## hcp FeH (space group P63/mmc, No. 194)
PBE results
volumetric mass density: 7.21 g cm⁻³
energy relative to competing phases: 10 meV per atom
cohesive energy: 3.58 eV atom⁻¹
N(EF): 0.49 per eV per atom

## AgAuF7 (space group Imma)
PBE results
maximum on-site magnetic moment: 0.22 Bohr magnetons
saturation magnetisation μ_0M_s: 0.00 T
ferromagnetic stabilization energy relative to the lowest competing magnetic order: -11 meV per magnetic atom

## In4CoMgSr (space group P4/mmm, No. 123)
r2SCAN results
atomic volume: 24 Å3/atom

## Pr3Zr2Sb3 (space group P4/mmm)
r2SCAN+rVV10 results
atomic volume: 29 Å3/atom